Simulation summary

formula, symmetry, functional, bulk modulus K [GPa]
trigonal W₄Nb₂C₃N₃, #156, SevenNet-l3i5 (machine-learned potential), 334